[r²SCAN+rVV10] C19H10ClNO4 (Cc): valence-band hole effective mass at an angle of 8° to c = 1.4 m_0, hole eff. mass (8° from bc-plane normal) = 14 m_0, mh* (∥ b) = 17 m_0
[r2SCAN meta-GGA] Ac3Nb2N5S2 (No. 139): N 2p orbital occupancy per atom = 4.0, occupied N 2p band center relative to the valence band maximum = -2.71 eV, S 3p orbital occupancy per atom = 4.5, occupied S 3p band center relative to the valence band maximum = -2.28 eV
[r²SCAN+rVV10] Sn3AsTe2 (No. 15): (ρλ)_max (worst transport axis) = 22.2 ×10⁻¹⁶ Ω m²
[r²SCAN+rVV10] SiP (No. 166): conduction-band density-of-states effective mass = 1.6 m_0, conduction band effective density of states Nc at 300 K = 5e+19 per cm³, energy difference between the first and second conduction bands = 0.06 eV, effective mass of a hole (m*h) = 0.41 m_0, density of states effective mass of holes = 0.78 m_0, valence band effective density of states Nv at 300 K = 1.7e+19 per cm³